Calculated properties

r2SCAN with semicore states gives a Zn atom (bonded to 4 O at 1.90 to 2.16 Å) in amorphous oxide with a metal composition of In:Ga:Zn = 1:3:6 (quenched sample no. 3, free of defects) (remark: such values missed their lab check; a learned potential made the glass) a QCC C_Q for Zn-67 of 32.8 MHz.

r2SCAN+rVV10//rev-vdW-DF2 predicts that the reaction CH3CHO* → CH3CO* + H* on Ru/Si-terminated CsCl-type RuSi(110) (remark: not checked against measurements) has a ΔE_rxn (species adsorbed separately) of -0.18 eV.

DFT-r2SCAN gives wurtzite GaN:Ti with 12.5% cation-site substitution and 4.17% of cation sites vacant for charge compensation (σ = 0, monodomain, single SQS configuration, Ga40Ti6N48) (remark: the same calculation in r2SCAN+rVV10 missed its lab check) a piezoelectric tensor component d33 of 3.8 pm/V, a piezoelectric tensor component d31 of -1.5 pm/V, a piezoelectric tensor component d15 of -2.6 pm/V and a thin-film piezoelectric coefficient d33,f along c, substrate-clamped of 2.83 pm/V.

r2SCAN-D4//ωB97X-D3(BJ) gives gaseous SiFCl2I (name: dichlorofluoroiodosilane) (remark: not checked against measurements) an AEA of 1.27 eV and an anion VDE of 2.79 eV.

ωB97M-V//ωB97X-D3(BJ) predicts that the electron-induced ion-pair dissociation of gaseous RuH(CO)3 into CO⁺ and RuH(CO)2⁻ (remark: not checked against measurements; unsure, as CCSD(T) disagrees) has a thermochemical threshold E_th(0 K) of 14.19 eV.

PBE0-D3(BJ)//ωB97X-D3(BJ) gives the gas-phase dissociation GeHMe2 → GeHMe + CH3 (remark: not checked against measurements) a BDE(0 K) of 2.19 eV.

PBEsol ΔSCF on r2SCAN+rVV10 geometries predicts that a surface Ru atom (bonded to 9 Ru, and to Cl of the adsorbate; 1.2 Å below the adsorbate-free surface's top heavy atom) beside reacted Cl2 (split into 2 × Cl (on Ru)) on Ru(0001), with a quarter layer of O in hcp hollows (2×2) (coverage 0.99 per nm²) (remark: other products may be lower) has a Ru 3d5/2 core-level binding energy relative to E_F (calibrated against one experimental peak) of 279.61 eV and a ruthenium 3d5/2 core-electron binding energy shift (ΔCEBE) from the same level in the substrate of -0.39 eV.

rev-vdW-DF2 gives As in place of one Si atom in the top plane of the Si-terminated C49-TiSi2(021) surface (axes a < c < b) (remark: this method missed its lab check on pure metals; the real surface would probably be partly covered by its own adatoms) a ΔE for host + AsH3(g) → host with As in place of one Si + 3/2 H2(g) + Si(s) of -1.80 eV and a segregation energy ΔE_seg referenced to a like site 5.4 Å beneath the surface (negative values favour this site) of -1.24 eV.